| Compound | Theory | Remark | log10 of the desorption rate constant in s⁻¹ at 200 °C | log10 of the desorption rate constant in s⁻¹ at 300 °C | log10 of the desorption rate constant in s⁻¹ at 400 °C |
|---|---|---|---|---|---|
| SiHI3 adsorbed on Cu(111) | detailed balance with unit sticking on r2SCAN+rVV10//rev-vdW-DF2 | the same calculation in rev-vdW-DF2 missed its lab check on binding energies; some starts fell apart, so it may be short-lived | 5.0 | 6.9 | 8.3 |
| Al(CH₃CH(CH₂)CH₃)Cl₂(ads) on RhAl(110) terminated by a mixed Al/Rh layer | detailed balance with unit sticking on rev-vdW-DF2 | this method missed its lab check on binding energies | -3.2 | 0.5 | 3.0 |
| SiH₄ on Si-terminated hexagonal MoSi₂(101̄1) | detailed balance with unit sticking on r2SCAN+rVV10//rev-vdW-DF2 | the same calculation in rev-vdW-DF2 missed its lab check on binding energies | 11.5 | 11.7 | 11.8 |
| CH₃CH₂CH₂CH₃(ads) on Ni(111) | detailed balance with unit sticking on optB88-vdW//rev-vdW-DF2 | the same calculation in rev-vdW-DF2 missed its lab check on binding energies | 9.7 | 10.7 | 11.3 |